At the LDA level, lithium niobate (C2/m, monoclinic) (uniaxial strain ε = -0.5% along [010]) (remark: doubtful) shows a mean electron mass of 1.47 electron masses.

At the r2SCAN+rVV10 level, In3GaP4 (P-43m, cubic) (in the unit cell of In3GaAs4) shows a Poisson's ratio (Hill average) of 0.187, a longitudinal speed of sound in a polycrystal of 4.738 km/s, a transverse speed of sound in a polycrystal of 2.940 km/s and an elastic Debye temperature of 323.0 K.

Experiment gives SiC (phase not stated) a formation enthalpy of -65.3 kJ/mol (298 K, marked uncertain). According to rSCAN, silicon carbide (P63/mmc, hexagonal) (remark: doubtful: it includes the strain energy of another functional's geometry) has an energy of formation of 0.50 eV per atom.

At the PBE level, Ge3Si3N8 (Cc, monoclinic) (+2% (010) biaxial strain) shows an energy relative to the unstrained cell of 10.66 meV/atom and a mean in-plane stress, positive in tension of 7.163 GPa.